Calculated properties

Q: What does GGA-PBEsol give for CaGa2 (space group I41/amd)?
A: The density is 4.513 g/cm³, the mean distance to the nearest neighbour is 2.707 Å, the lattice constant a is 4.206 Å and the shortest distance from Ga to another atom is 2.450 Å.

Task: estimate the GGA-PBEsol result for ReMoO6 (space group P6/mmm) (+2% biaxial strain in the (10-10) plane).
Answer: mean in-plane stress, positive in tension 8.697 GPa

Task: estimate the GGA-PBEsol result for Ti6InAlC2 (space group P4/mmm).
Answer: energy of formation -0.64 eV per atom

Q: What does rSCAN give for MnFePd₃Ni₃ (space group P4mm)?
A: The density of states within about 0.2 eV of the Fermi level is 0.559 states/eV per atom, the spin polarisation near the Fermi level is -45.35 % and the largest spin moment on one atom is 3.875 μB.

Task: estimate the PBEsol+U result for CuBiS₂ (space group Pnma) (+2.4% biaxial strain in the (001) plane).
Answer: hole mass (harmonic mean over directions) 3.590 m_e

Task: estimate the Stillinger-Weber (force field) result for Hg3Zn5Se8 (space group Pm).
Answer: volume 24.6 Å³ per atom

Task: estimate the PET-MAD-S 1.6 (machine-learned potential) result for Li₆SiWTe₈ (space group P4̄2m) (-1.6% biaxial strain in the (001) plane).
Answer: energy relative to the unstrained cell 0.984 meV/atom and mean in-plane stress, positive in tension -0.277 GPa

Task: estimate the GGA-PBEsol result for CoNiAl₂ (space group P2/m) (+1.5% biaxial strain in the (010) plane).
Answer: net moment 0.20 μB per atom